Calculated properties

DFT-HSE06 gives Si-site C complexed with H in the vicinity of the interface between SiO$_2$ and basal-plane 4H-SiC (3.8 Å inside 4H-SiC from interface 2, SiO$_2$/4H-SiC on the (000-1) C face) (remark: one site in one model; the passivant doesn't stay bonded at the defect; not checked against measurements) an energy gained by moving H from an interstitial site 7.0 Å into 4H-SiC to the bound site, E$_F$ at the valence-band edge of 4H-SiC of 1.63 eV and a binding energy (positive if bound) relative to interstitial H 7.0 Å into the 4H-SiC, Fermi level at mid-gap of 4H-SiC of 1.77 eV.